Q: What does rMS-RPBEl give for Y2W [I4/mmm]?
A: The density of states within about 0.2 eV of the Fermi level is 1.480 states/eV per atom and the mean Fermi velocity is 3.335 10⁵ m/s.